Computed values

- hexagonal Zr3BeB5 (space group P-62m), spin-orbit: if heavy: DFT (r2SCAN) r2SCAN resistivity of a square wire of width 8 nm at room temperature, including any spin-orbit correction 24.3 μΩ·cm
- monoclinic Ag4PbP12 (space group P21/c): DFT (r2SCAN) theoretical smallest direct gap 0.71 eV
- tetragonal CdAs2 (space group P41212), temperature: 300, bands: hse06, doping: 20: Boltzmann transport at a constant relaxation time (r2SCAN's bands fitted to HSE06's, with spin-orbit coupling) p-type Seebeck coefficient S (CRTA, p = 10²⁰ cm⁻³, T = 300 K) 192 μV K⁻¹, inertial (conductivity) effective mass at room temperature with 10²⁰ holes/cm³ 0.80 m₀, complexity factor (p-type, 10²⁰ carriers/cm³, 300 K) 3.8, power factor S²σ at optimal hole doping at room temperature for a relaxation time of 10 fs 13.4 μW/(cm K²), peak thermoelectric power factor (PF) for holes along the most favourable axis at room temperature with a constant relaxation time of 10 fs 19.0 μW/(cm K²), ratio of the maximum p-type power factor along the best axis to the worst-axis power factor at the same carrier concentration and 300 K 1.8
- wurtzite BeS: r2SCAN+rVV10 B_0 99 GPa; vs measured: BeS (F-43m): bulk modulus 105 GPa